crystal & case & theory & remark & charge state of lowest formation energy with E$_F$ at the silicon valence band edge [e] & stable charge state at the Si CBM [e] \\
\hline
interstitial H near the interfaces of the ZrO$_2$/SiO$_2$/Si(001) structure & d = 2.7 Å into a-SiO$_2$ from the second SiO$_2$–ZrO$_2$ interface (#3), bound to 1 O (q = +1) and to 1 Si (q = -1) & DFT (r2SCAN) & one site in one model; shallow levels aren't counted & 1 & -1 \\
regular Si-Si bond with added OH near the interface of Si4O5N2 on Si(001) & 1.0 Å deep in Si, measured from interface 1 & HISS & one site in one model; shallow levels aren't counted; a lower structure may be missing; the defect moves or rebonds away from this site & 1 & -1 \\